First-principles data

Ba2PdSe (Cmcm, #63); r2SCAN+rVV10; 11 component of the elastic stiffness tensor in Voigt notation: 66.3 GPa; 12 component of the elastic stiffness tensor in Voigt notation: 14.7 GPa; 13 component of the elastic stiffness tensor in Voigt notation: 33.6 GPa; 22 component of the elastic stiffness tensor in Voigt notation: 54.8 GPa; 23 component of the elastic stiffness tensor in Voigt notation: 19.8 GPa; 33 component of the elastic stiffness tensor in Voigt notation: 63.2 GPa
Sr2MgP2 (Cmc21, #36); r2SCAN+rVV10; electron effective mass m_e* along the a direction: 0.20 m0; electron mass parallel to the c-axis: 0.78 m0; electron effective mass along b: 0.92 m0
Rb3Ce2CrS6 (C2/m); r2SCAN+rVV10; b-axis hole effective mass: 32 m0; hole effective mass along a: 33 m0
Y2Ga3Sn (Pmm2); r2SCAN meta-GGA; volume: 22 Å³/atom